First-principles data

compound, symmetry, method, compression modulus [GPa]
Cd2ZnHg5S6Se2, No. 1, Stillinger-Weber (force field), 64
LaAuS2, No. 51, GGA-PBEsol, 53
Fe2GeSi, No. 123, r²SCAN, 233
HfH2S2, C2/m, r2SCAN+D3(BJ), 20